Task: estimate the DFT (r2SCAN) result for the $\mathrm{H_{i}}^{0}$ defect in ordered AlP$_{0.5}$As$_{0.5}$ (P1, No. 1) (vs. pure elements, 32 atoms/cell).
Answer: defect formation energy 2.25 eV

Q: What does DFT-PBEsol give for a neutral Ca interstitial in Ca3La2 (R-3m) (35-atom cell, Ca-rich)?
A: The defect formation energy is 1.92 eV.